trigonal Ti₃Si₅C₈ (No. 156) by PBEsol → K0 197 GPa
tetragonal CdKF₂Br (No. 123) by PBEsol → mean atomic volume 21.5 A^3/atom
trigonal Zr₂C (No. 164) by optB88-vdW → electronic density of states near the Fermi level (within about 0.2 eV) 0.725 states/eV per atom
monoclinic GaIn₂K₃O₆ (No. 12) by PBEsol → lowest optical phonon frequency at Γ (imaginary shown as negative) 110.8 cm^-1
orthorhombic Zn₃Cd₂S₃Se₂ (No. 44), +1% biaxial strain parallel to (010) by Stillinger-Weber (force field) → total energy per atom referenced to zero strain 1.865 meV atom⁻¹, mean in-plane normal stress in the tension-positive convention 1.293 GPa
tetragonal Ga₅AlCo₄Ir₂ (No. 139) by HSE03 → electronic density of states near the Fermi level (within about 0.4 eV) 0.320 states/eV per atom, spin polarization near EF -32.44 %, maximum spin magnetic moment on a single atom 1.306 μ_B
orthorhombic SiC (No. 25) by evGW0@PBEsol → computed lowest direct band-gap energy E_dir 1.278 eV [measured: SiC (cubic, F-43m): smallest direct gap = 6.0 eV (300 K)]
tetragonal CuCs₅O₂Te (No. 123), at 1.5 GPa by r2SCAN → lowest optical phonon frequency at Γ (imaginary shown as negative) 34.07 cm^-1